| formula | symmetry | case | theory | conduction band minimum below the vacuum level [eV] |
|---|---|---|---|---|
| Ag₂O₃ | Fdd2 | (111) facet, top layer O, then Ag, from the bulk band edges | DFT-r2SCAN | 6.02 |
| Ti₂Mn₂CoIrSi₂ | P4̄m2 | (100) facet, top layer TiMnIrSi, then TiMnCoSi, from the bulk band edges | DFT-HSE06 | 3.47 |
| Ag₃AsS₄ | P4̄3n | (100) facet, top layer a half layer of Ag, then 2 S, from the bulk band edges | DFT-HSE06 | 4.55 |
| Na₂CrO₄ | Cmcm | (010) facet, top layer a half layer of O, then Na, from the bulk band edges | DFT-r2SCAN | 4.25 |